* gas-phase reaction SiCp(NMe2)3 → SiCp(NMe2)2 + NMe2: CCSD(T)//PBE0-D3(BJ) (remark: not checked against measurements) enthalpy of bond dissociation at 298 K 406.1 kJ/mol
* gas-phase reaction MoCl4 → MoCl3 + Cl: ωB97M-V//PBE0-D3(BJ) enthalpy of bond dissociation at 298 K 322.0 kJ/mol, G(products) − G(reactants) at 298 K and 1 bar 281 kJ/mol, G(products) − G(reactants) at 500 K and 1 bar 252 kJ/mol, G(products) − G(reactants) at 700 K and 1 bar 224 kJ/mol
* gas-phase reaction Co(CO)2(NO)(CNMe) → Co(CO)(NO)(CNMe) + CO, CNMe: methyl isocyanide: r2SCAN-D4//PBE0-D3(BJ) (remark: this method missed its lab check; the functionals disagree widely; the program warned about an electronic state) enthalpy of bond dissociation at 298 K 189.0 kJ/mol
* gas-phase reaction Sn(allyl)Cl3 → SnCl3 + allyl: PBE0-D3(BJ) (remark: not checked against measurements) enthalpy of bond dissociation at 298 K 204.7 kJ/mol, molar reaction entropy Δ_rS_m at 298 K and 1 bar 163 J/(mol K)
* gas-phase reaction NbF4(hmds) → NbF4 + hmds, hmds: bis(trimethylsilyl)amido: PBE0-D3(BJ) (remark: not checked against measurements) enthalpy of bond dissociation at 298 K 370.8 kJ/mol, molar reaction entropy Δ_rS_m at 298 K and 1 bar 231 J/(mol K)
* gas-phase reaction ZnMe(OEt) → Zn(OEt) + Me: r2SCAN-D4//PBE0-D3(BJ) (remark: the same calculation in ωB97M-V missed its lab check) enthalpy of bond dissociation at 298 K 294.6 kJ/mol
* gas-phase reaction W(NH2)5 → W(NH2)4 + NH2: ωB97M(2)//PBE0-D3(BJ) (remark: not checked against measurements; a ground state's spin is unsure) enthalpy of bond dissociation at 298 K 335.3 kJ/mol
* gas-phase reaction Co(CO)2(NO)(NCMe) → Co(CO)2(NO) + MeCN, NCMe: acetonitrile: ωB97M-V//PBE0-D3(BJ) (remark: this method missed its lab check; spin-contaminated) enthalpy of bond dissociation at 298 K 82.9 kJ/mol, G(products) − G(reactants) at 298 K and 1 bar 39 kJ/mol, G(products) − G(reactants) at 500 K and 1 bar 7 kJ/mol, G(products) − G(reactants) at 700 K and 1 bar -24 kJ/mol
* gas-phase reaction CH3F → CH2F + H: ωB97M(2)//PBE0-D3(BJ) enthalpy of bond dissociation at 298 K 422.6 kJ/mol
* gas-phase reaction InPhCl2 → InCl2 + Ph: CCSD(T)//PBE0-D3(BJ) (remark: not checked against measurements) enthalpy of bond dissociation at 298 K 305.7 kJ/mol
* gas-phase reaction Te(OH) → Te + OH: PBE0-D3(BJ) (remark: not checked against measurements; spin-orbit coupling is treated only roughly) enthalpy of bond dissociation at 298 K 248.4 kJ/mol, molar reaction entropy Δ_rS_m at 298 K and 1 bar 106 J/(mol K)
* the gas-phase reaction Sn(iPrCp)2 → Sn(iPrCp) + iPrCp: ωB97M-V//PBE0-D3(BJ) (remark: not checked against measurements) enthalpy of bond dissociation at 298 K 266.7 kJ/mol, G(products) − G(reactants) at 298 K and 1 bar 200 kJ/mol, G(products) − G(reactants) at 500 K and 1 bar 153 kJ/mol, G(products) − G(reactants) at 700 K and 1 bar 107 kJ/mol
* the gas-phase reaction Y(dmamp)3 → Y(dmamp)2 + dmamp, dmamp: 1-dimethylamino-2-methyl-2-propoxo: ωB97M(2)//PBE0-D3(BJ) (remark: not checked against measurements; the functionals disagree widely) enthalpy of bond dissociation at 298 K 537.5 kJ/mol
* the gas-phase reaction SeCl(NEtMe) → SeCl + NEtMe: ωB97M(2)//PBE0-D3(BJ) (remark: not checked against measurements) enthalpy of bond dissociation at 298 K 239.4 kJ/mol
* gas-phase reaction BMe3(NHMe2) → BMe3 + HNMe2: CCSD(T)//PBE0-D3(BJ) enthalpy of bond dissociation at 298 K 85.5 kJ/mol
* gas-phase reaction SiH2I2 → SiHI2 + H: CCSD(T)//PBE0-D3(BJ) enthalpy of bond dissociation at 298 K 364.1 kJ/mol
* gas-phase reaction Ni(CO)3(NH3) → Ni(CO)2(NH3) + CO: CCSD(T)//PBE0-D3(BJ) (remark: the program warned about an electronic state) enthalpy of bond dissociation at 298 K 120.9 kJ/mol
* gas-phase reaction Fe(CO)4(NCMe) → Fe(CO)3(NCMe) + CO, NCMe: acetonitrile: CCSD(T)//PBE0-D3(BJ) (remark: a ground state's spin is unsure; a large T1 diagnostic) enthalpy of bond dissociation at 298 K 135.7 kJ/mol
* gas-phase reaction La(dmp)3 → La(dmp)2 + dmp, dmp: 3-dimethylaminopropyl: r2SCAN-D4//PBE0-D3(BJ) (remark: not checked against measurements; the functionals disagree widely) enthalpy of bond dissociation at 298 K 286.2 kJ/mol
* the gas-phase reaction SiMe3(OH) → SiMe2(OH) + Me: ωB97M-V//PBE0-D3(BJ) enthalpy of bond dissociation at 298 K 398.7 kJ/mol, G(products) − G(reactants) at 298 K and 1 bar 349 kJ/mol, G(products) − G(reactants) at 500 K and 1 bar 315 kJ/mol, G(products) − G(reactants) at 700 K and 1 bar 281 kJ/mol
* the gas-phase reaction SiH3(CH2Ph) → SiH3 + CH2Ph: ωB97M(2)//PBE0-D3(BJ) enthalpy of bond dissociation at 298 K 321.6 kJ/mol
* gas-phase reaction SiCl2 → SiCl + Cl: r2SCAN-D4//PBE0-D3(BJ) enthalpy of bond dissociation at 298 K 433.2 kJ/mol
* gas-phase reaction SiMe3(OtBu) → SiMe3 + OtBu: PBE0-D3(BJ) (remark: not checked against measurements) enthalpy of bond dissociation at 298 K 463.0 kJ/mol, molar reaction entropy Δ_rS_m at 298 K and 1 bar 186 J/(mol K)
* gas-phase reaction WCl3(NH2)3 → WCl2(NH2)3 + Cl: r2SCAN-D4//PBE0-D3(BJ) enthalpy of bond dissociation at 298 K 254.2 kJ/mol
* the gas-phase reaction Ba(nacnac)2 → Ba(nacnac) + nacnac, nacnac: N,N'-dimethyl-2,4-pentanediiminato: r2SCAN-D4//PBE0-D3(BJ) (remark: not checked against measurements) enthalpy of bond dissociation at 298 K 350.8 kJ/mol
* gas-phase reaction BiCl2(hmds) → BiCl2 + hmds, hmds: bis(trimethylsilyl)amido: ωB97M-V//PBE0-D3(BJ) (remark: not checked against measurements) enthalpy of bond dissociation at 298 K 260.7 kJ/mol, G(products) − G(reactants) at 298 K and 1 bar 196 kJ/mol, G(products) − G(reactants) at 500 K and 1 bar 151 kJ/mol, G(products) − G(reactants) at 700 K and 1 bar 107 kJ/mol
* gas-phase reaction NbF4(OMe) → NbF4 + OMe: CCSD(T)//PBE0-D3(BJ) (remark: not checked against measurements) enthalpy of bond dissociation at 298 K 384.7 kJ/mol
* the gas-phase reaction Fe(chd)(CO)3 → Fe(chd)(CO)2 + CO, chd: 1,3-cyclohexadiene: r2SCAN-D4//PBE0-D3(BJ) (remark: this method missed its lab check; a ground state's spin is unsure) enthalpy of bond dissociation at 298 K 216.0 kJ/mol
* gas-phase reaction SnCpMe3 → SnMe3 + Cp: PBE0-D3(BJ) (remark: not checked against measurements) enthalpy of bond dissociation at 298 K 236.3 kJ/mol, molar reaction entropy Δ_rS_m at 298 K and 1 bar 180 J/(mol K)
* gas-phase reaction Ga(acac) → Ga + acac, acac: acetylacetonato: r2SCAN-D4//PBE0-D3(BJ) (remark: not checked against measurements) enthalpy of bond dissociation at 298 K 418.6 kJ/mol
* gas-phase reaction InBr3(thf) → InBr3 + THF, thf: tetrahydrofuran: ωB97M(2)//PBE0-D3(BJ) (remark: this method missed its lab check) enthalpy of bond dissociation at 298 K 107.5 kJ/mol
* gas-phase reaction SnCl2 → SnCl + Cl: ωB97M-V//PBE0-D3(BJ) (remark: spin-orbit coupling is treated only roughly) enthalpy of bond dissociation at 298 K 379.1 kJ/mol, G(products) − G(reactants) at 298 K and 1 bar 345 kJ/mol, G(products) − G(reactants) at 500 K and 1 bar 322 kJ/mol, G(products) − G(reactants) at 700 K and 1 bar 298 kJ/mol